MgSc6Ir5 (space group Immm), (001) surface, 13.7 Å film / SevenNet-0 (machine-learned potential) / surface energy: 1.35 J/m2
GaSc$_{5}$N$_{6}$ (space group Pmmm), neutral point defect V$_\text{Sc}$ (site 1 of 3), periodic cell with 48 atoms / DFT (PBEsol) (remark: doubtful) / net spin moment of the cell: 0.252 μB / largest spin moment on one atom: 0.047 μB
InMnAgTe$_{3}$ (space group P1), neutral point defect Te$_\text{i}$, relative to the pure elements, supercell of 36 atoms / DFT (PBEsol) / formation energy: 1.25 eV
Au$_{3}$Ni (space group I4/mmm), point defect Pd$_\text{Au}$ (site 3 of 3), doped with 8.33% palladium / r2SCAN meta-GGA (remark: doubtful: the cells may be in different spin or electronic states, so their differences needn't come from the stated change) / density of states within about 0.4 eV of the Fermi level: 0.668 states/eV per atom